Simulation summary

At the r2SCAN+rVV10 level, Co2 cluster on H-terminated Si(111) (one H per top Si atom) (lowest energy found, reactions with the surface allowed) (remark: an atom lies within the surface; the lowest form lies wholly beneath the top layer; it reacts with the surface, and a lower structure may well be missing) shows a shortest distance to a surface Si atom of 2.27 Å, a net Bader charge on the cluster of -0.10 e and an adhesion energy against the free cluster frozen in this shape (positive if bound) of 5.27 eV.